Calculated properties

Formula	Symmetry	Method	Result
SnAuLaSr	F-43m, cubic	r²SCAN	mean Bader charge (Sr) 1.35 e; mean Bader charge (La) 1.48 e; mean Bader charge (Au) -1.25 e; mean Bader charge (Sn) -1.58 e
Nb<sub>3</sub>ICl<sub>7</sub>	P3m1, trigonal	r2SCAN+rVV10	mean Bader charge (Nb) 1.54 e; mean Bader charge (I) -0.26 e; mean Bader charge (Cl) -0.62 e
RbGdHgS3	Cmcm	r2SCAN+rVV10	mean Bader charge (Rb) 0.84 e; mean Bader charge (Gd) 1.94 e; mean Bader charge (Hg) 0.37 e; mean Bader charge (S) -1.05 e
CaBaSi	Pnma, orthorhombic	r²SCAN	mean Bader charge (Ba) 1.13 e; mean Bader charge (Ca) 1.30 e; mean Bader charge (Si) -2.43 e
CuAtO<sub>4</sub>H	Pnma, orthorhombic	r2SCAN+U	mean Bader charge (Cu) 1.27 e; mean Bader charge (At) 2.74 e; mean Bader charge (O) -1.16 e; mean Bader charge (H) 0.64 e
K<sub>2</sub>ThB<sub>2</sub>O<sub>6</sub>	R-3m, rhombohedral	r²SCAN	mean Bader charge (K) 0.86 e; mean Bader charge (Th) 2.83 e; mean Bader charge (B) 2.41 e; mean Bader charge (O) -1.56 e
VTe<sub>2</sub>	P-6m2, hexagonal	r2SCAN+rVV10	mean Bader charge (V) 1.12 e; mean Bader charge (Te) -0.56 e
In<sub>5</sub>ZnLa<sub>6</sub>	Cmmm, orthorhombic	r²SCAN	mean Bader charge (La) 1.20 e; mean Bader charge (Zn) -0.98 e; mean Bader charge (In) -1.24 e
MnBrCl	C2/m	r2SCAN+U+rVV10	mean Bader charge (Mn) 1.40 e; mean Bader charge (Br) -0.67 e; mean Bader charge (Cl) -0.73 e
CuPd<sub>4</sub>La<sub>2</sub>As<sub>3</sub>	P-4m2, tetragonal	r²SCAN	mean Bader charge (La) 1.64 e; mean Bader charge (Pd) -0.48 e; mean Bader charge (Cu) 0.03 e; mean Bader charge (As) -0.46 e
AlPt<sub>6</sub>Ni<sub>2</sub>	C2/m, monoclinic	r²SCAN	mean Bader charge (Ni) 0.44 e; mean Bader charge (Pt) -0.52 e; mean Bader charge (Al) 2.21 e
A15 SnZr<sub>3</sub>	-	r²SCAN	mean Bader charge (Zr) 0.57 e; mean Bader charge (Sn) -1.71 e
rocksalt YP	Fm-3m, cubic	r²SCAN	mean Bader charge (Y) 1.86 e; mean Bader charge (P) -1.86 e
CsSbSO<sub>4</sub>F<sub>2</sub>	Pna2<sub>1</sub>, orthorhombic	r²SCAN	mean Bader charge (Cs) 0.94 e; mean Bader charge (Sb) 2.20 e; mean Bader charge (S) 4.05 e; mean Bader charge (O) -1.42 e; mean Bader charge (F) -0.76 e
MoAcO<sub>3</sub>	Imma, orthorhombic	r2SCAN+U	mean Bader charge (Ac) 2.26 e; mean Bader charge (Mo) 1.92 e; mean Bader charge (O) -1.39 e
NiAg<sub>2</sub>CaF<sub>6</sub>	Pmmn, orthorhombic	r2SCAN+U	mean Bader charge (Ag) 0.79 e; mean Bader charge (Ca) 1.67 e; mean Bader charge (Ni) 1.49 e; mean Bader charge (F) -0.79 e
MgNiP	P-62m	r²SCAN	mean Bader charge (Mg) 1.66 e; mean Bader charge (Ni) -0.14 e; mean Bader charge (P) -1.52 e
CuBaF<sub>5</sub>	Immm, orthorhombic	r²SCAN	mean Bader charge (Ba) 1.77 e; mean Bader charge (Cu) 1.59 e; mean Bader charge (F) -0.67 e
TiMn<sub>3</sub>Ba<sub>4</sub>O<sub>12</sub>	R-3m, rhombohedral	r2SCAN+U	mean Bader charge (Ba) 1.61 e; mean Bader charge (Mn) 1.95 e; mean Bader charge (Ti) 2.36 e; mean Bader charge (O) -1.22 e
PtTiHf<sub>2</sub>N	P4/mmm, tetragonal	r²SCAN	mean Bader charge (Hf) 1.71 e; mean Bader charge (Ti) 1.41 e; mean Bader charge (Pt) -2.75 e; mean Bader charge (N) -2.08 e
Fe<sub>3</sub>Br<sub>8</sub>	C2/m, monoclinic	r2SCAN+U+rVV10	mean Bader charge (Fe) 1.35 e; mean Bader charge (Br) -0.51 e
SrCu6Al6	Immm	r²SCAN	mean Bader charge (Sr) 1.20 e; mean Bader charge (Cu) -0.92 e; mean Bader charge (Al) 0.72 e
Os<sub>2</sub>LiRbO<sub>8</sub>	C2/m, monoclinic	r²SCAN	mean Bader charge (Rb) 0.91 e; mean Bader charge (Li) 0.92 e; mean Bader charge (Os) 2.59 e; mean Bader charge (O) -0.88 e
C<sub>12</sub>H<sub>16</sub>Cl<sub>2</sub>O<sub>2</sub>	P2<sub>1</sub>/c, monoclinic	r2SCAN+rVV10	mean Bader charge (C) 0.18 e; mean Bader charge (H) 0.06 e; mean Bader charge (O) -1.17 e; mean Bader charge (Cl) -0.34 e
AgPSe<sub>4</sub>	C2/c, monoclinic	r2SCAN+rVV10	mean Bader charge (Ag) 0.35 e; mean Bader charge (P) 0.51 e; mean Bader charge (Se) -0.22 e
NdPrTl<sub>2</sub>S<sub>4</sub>	P2/m, monoclinic	r2SCAN+rVV10	mean Bader charge (Tl) 0.61 e; mean Bader charge (Pr) 1.95 e; mean Bader charge (Nd) 1.94 e; mean Bader charge (S) -1.28 e
LiPaSe3	C2/c	r2SCAN+rVV10	mean Bader charge (Li) 0.91 e; mean Bader charge (Pa) 2.17 e; mean Bader charge (Se) -1.02 e
NiGa2Al6	Immm	r²SCAN	mean Bader charge (Ni) -3.95 e; mean Bader charge (Ga) -2.47 e; mean Bader charge (Al) 1.48 e
SnCs<sub>2</sub>As<sub>2</sub>Se<sub>9</sub>	P2<sub>1</sub>, monoclinic	r2SCAN+rVV10	mean Bader charge (Cs) 0.81 e; mean Bader charge (Sn) 1.31 e; mean Bader charge (As) 0.49 e; mean Bader charge (Se) -0.43 e
Al<sub>2</sub>Ga<sub>3</sub>Zn<sub>3</sub>	P-1, triclinic	r²SCAN	mean Bader charge (Zn) -0.13 e; mean Bader charge (Ga) -0.30 e; mean Bader charge (Al) 0.64 e
Mn<sub>2</sub>Ho	P6<sub>3</sub>/mmc, hexagonal	r²SCAN	mean Bader charge (Ho) 1.26 e; mean Bader charge (Mn) -0.63 e
Sn<sub>2</sub>Ga<sub>4</sub>NiLa<sub>2</sub>	I4/mmm, tetragonal	r²SCAN	mean Bader charge (La) 1.32 e; mean Bader charge (Ni) -0.35 e; mean Bader charge (Ga) -0.34 e; mean Bader charge (Sn) -0.47 e